Calculated properties

Compound & Case & Theory & Vertical displacement of WF at 175.04 fs [Å] & Vertical displacement of WF at 233.88 fs [Å] \\
\hline
initially bare W(110), then modified (added F: 4.7 per nm²) & recoil ejection of WF from the surface, kick along the outward normal to the group WF as a whole with ligands that it shared with its neighbours, which has 10 W-W, 1 W-F and 1 F-W bonds to the surface and whose W lies 1.52 Å below the highest atom, 0.85 nm² cell at 0 K, one trajectory after a recoil of 11.75 eV & r2SCAN molecular dynamics & 3.52 & 4.01 \\